Simulation summary

DFT (r2SCAN) predicts that SrRu2Zn2B (space group P4/mmm) has a real part of the relative permittivity at 633 nm of 4.5 and an imaginary part of the dielectric constant at a wavelength of 633 nm of 8.0.
DFT (r2SCAN) predicts that Y6SiP2S3 (space group C2/m) has a real part of the relative permittivity at 633 nm of 3.9 and an imaginary part of the dielectric constant at a wavelength of 633 nm of 6.2.
DFT (r2SCAN) predicts that Ni2AuSn4 (space group R-3m) has a real part of the relative permittivity at 633 nm of -2.4 and an imaginary part of the dielectric constant at a wavelength of 633 nm of 25.
r2SCAN+rVV10 gives LaYGeS (space group R3m) a real part of the relative permittivity at 633 nm of 4.5 and an imaginary part of the dielectric constant at a wavelength of 633 nm of 8.8.
DFT (r2SCAN) gives SrCa6Ag2 (space group C2/m) a real part of the relative permittivity at 633 nm of -9.3 and an imaginary part of the dielectric constant at a wavelength of 633 nm of 4.8.
DFT (r2SCAN) predicts that SrPt2ZnGa2 (space group P-3m1) has a real part of the relative permittivity at 633 nm of -2.7 and an imaginary part of the dielectric constant at a wavelength of 633 nm of 8.2.
DFT (r2SCAN) predicts that ZrNi4Ga2Al (space group R-3m) has a real part of the relative permittivity at 633 nm of -2.3 and an imaginary part of the dielectric constant at a wavelength of 633 nm of 15.
DFT (r2SCAN) predicts that YPd2 (space group Cmcm) has a real part of the relative permittivity at 633 nm of 5.4 and an imaginary part of the dielectric constant at a wavelength of 633 nm of 14.
DFT (r2SCAN) predicts that Sc2NiCuGa4 (space group Amm2) has a real part of the relative permittivity at 633 nm of 0.49 and an imaginary part of the dielectric constant at a wavelength of 633 nm of 24.
r2SCAN+rVV10 predicts that Ta2NiSe4S2 (space group C2/m) has a real part of the relative permittivity at 633 nm of 11 and an imaginary part of the dielectric constant at a wavelength of 633 nm of 8.4.
DFT (r2SCAN) predicts that MgRh2Ge2 (space group P21/m) has a real part of the relative permittivity at 633 nm of 5.5 and an imaginary part of the dielectric constant at a wavelength of 633 nm of 15.
DFT (r2SCAN) gives YZr2Ir3 (space group P4/mmm) a real part of the relative permittivity at 633 nm of -0.17 and an imaginary part of the dielectric constant at a wavelength of 633 nm of 17.
DFT (r2SCAN) gives Zr3Al3C5 (space group P63/mmc) a real part of the relative permittivity at 633 nm of 1.8 and an imaginary part of the dielectric constant at a wavelength of 633 nm of 8.1.
DFT (r2SCAN) gives La2CuAuAl6 (space group P4mm) a real part of the relative permittivity at 633 nm of -3.5 and an imaginary part of the dielectric constant at a wavelength of 633 nm of 25.
DFT (r2SCAN) gives YZr2 (space group Cmcm) a real part of the relative permittivity at 633 nm of -4.2 and an imaginary part of the dielectric constant at a wavelength of 633 nm of 24.
DFT (r2SCAN) gives Nb12CuAl3 (space group Pmmm) a real part of the relative permittivity at 633 nm of -6.0 and an imaginary part of the dielectric constant at a wavelength of 633 nm of 28.
DFT (r2SCAN) predicts that CaCuAgSn2 (space group I-4m2) has a real part of the relative permittivity at 633 nm of 1.6 and an imaginary part of the dielectric constant at a wavelength of 633 nm of 12.
DFT (r2SCAN) predicts that HfZr3Cu4 (space group Cm) has a real part of the relative permittivity at 633 nm of -7.4 and an imaginary part of the dielectric constant at a wavelength of 633 nm of 18.
DFT (r2SCAN) predicts that Zr5Ge2Si2 (space group Cmce) has a real part of the relative permittivity at 633 nm of 3.3 and an imaginary part of the dielectric constant at a wavelength of 633 nm of 17.
DFT (r2SCAN) predicts that Co4In (space group I4/m) has a real part of the relative permittivity at 633 nm of -6.7 and an imaginary part of the dielectric constant at a wavelength of 633 nm of 17.
DFT (r2SCAN) predicts that Zr2CuSb (space group P21/m) has a real part of the relative permittivity at 633 nm of 6.9 and an imaginary part of the dielectric constant at a wavelength of 633 nm of 16.
DFT (r2SCAN) predicts that LaRh3B2 (space group P6/mmm) has a real part of the relative permittivity at 633 nm of -2.0 and an imaginary part of the dielectric constant at a wavelength of 633 nm of 17.
DFT (r2SCAN) predicts that Sr2ZnGe2Si (space group P63/mmc) has a real part of the relative permittivity at 633 nm of 14 and an imaginary part of the dielectric constant at a wavelength of 633 nm of 23.
DFT (r2SCAN) predicts that CsCl-type LuMg has a real part of the relative permittivity at 633 nm of -6.3 and an imaginary part of the dielectric constant at a wavelength of 633 nm of 16.